DFT results

first transition state in the aqueous cleavage of the Si-O bond of SiF3-OH by acid hydrolysis with H3O⁺, 3 further explicit waters, etchant at 1 mol/L, associative path; at this point: Si-O forms
functional: B3LYP-D4/C-PCM
Si(central)–O(leaving) bond length: 1.617 Å
magnitude of the imaginary vibrational frequency: 105 cm⁻¹
length of the forming Si–O bond: 2.226 Å
∠(incoming group···central atom–leaving group): 84 deg

C (carbon) (Fd-3m, no. 227), Tiᵢ, neutral
functional: PBEsol
remark: from a small supercell, whose images affect the defect strongly
Ti-C bond length (3 nearest C atoms): 1.80 Å
Ti–C bond-stretching stiffness for each of the 3 C atoms closest to Ti: 27.3 eV/Å²
d(Ti–C) for the 4th nearest C atom: 1.82 Å
bond-stretching force constant k between Ti and its 4th closest C atom: 40.3 eV/Å²
distance from Ti to each of its 5th through 7th closest C neighbors: 1.90 Å
Ti–C stretching force constant for the 5th to 7th nearest C atoms: 18.4 eV/Å²

wurtzite gallium(III) nitride, P_{N}–Nᵢ center, charge +1, atom: Ga with 3 N at 1.87 to 2.26 Å, 1 P at 2.11 Å and 2 Ga at 2.59 to 2.62 Å, part of the defect
functional: PBEsol ΔSCF on r2SCAN geometries
remark: such values missed their lab check, which had only other elements
change in gallium 2p binding energy from its perfect-crystal value: 0.66 eV

Ti2Rh6B (Fm-3m), r2SCAN structure
functional: r2SCAN with spin–orbit coupling
⟨vF⟩: 4.64 ×10⁵ m/s

aqueous cleavage of the Zn-O bond of Zn(OH)(H2O)2-OSn(OH)3 (a cluster model of an oxide of In, Ga, Zn or Sn, such as IGZO or ITO) by acid hydrolysis with H3O⁺, 3 further explicit waters, etchant at 1 mol/L, hydrolysis
functional: ωB97M-V/C-PCM//B3LYP-D4
remark: this method missed its lab check; a structure keeps a stray imaginary mode; includes the metal's uptake of water; the metal may hold too few waters; forms with a further bridge, which can be much lower, were left out
ΔGRC relative to isolated reactants (T = 25 °C): -150.1 kJ/mol

alpha-quartz silicon dioxide, Ga_{Si}–Hᵢ center, charge 0, atom: O with 1 Si at 1.59 Å and 1 Ga at 1.77 Å, 1.8 Å from the defect
functional: PBEsol ΔSCF on r2SCAN geometries
remark: such values missed their lab check
change in oxygen 1s binding energy from its perfect-crystal value: -1.05 eV

amorphous Si₂₈B₆P₄O₇₅ (BPSG, 3 B : 2 P : 14 Si), reaction B-O + H2O → B-OH + H-O of one molecule with one B-O bond, at one 1.38 Å bond picked as typical, with the attacked B bonded to 3 O, and the leaving O to 1 B and 1 P at an angle of 142° to the bond
functional: transition-state theory on r2SCAN+rVV10
remark: not checked against measurements; the glass is a bond-switching model; may be several orders of magnitude too high; no tunnelling or back reaction
log₁₀ of the elementary-step rate constant in s⁻¹ once the molecule has reached the bond, at 25 °C: -9.8
log10 per-bond rate (s⁻¹, equilibrated with 1 bar of gas, 25 °C): -9.9

amorphous-phase InGaZnO₄, O atom (neighbours Ga at 1.82 Å (which has 4 O), Ga at 1.86 Å (4 O), In at 2.23 Å (6 O); 2.54 Å from the defect) at an O vacancy holding one H (charge +1; as H on metal; the missing O was bonded to 1 In, 1 Ga and 2 Zn; nearest metals Ga at 2.0 Å, Zn at 2.2 Å, Zn at 2.4 Å, In at 3.0 Å and Ga at 3.1 Å)
functional: r2SCAN ΔSCF
remark: not checked against measurements; a learned potential made the glass; without the cell's charged background, about 0.2 eV higher per unit of positive charge
oxygen 1s core-level binding energy minus its mean value in the film without defects: 0.51 eV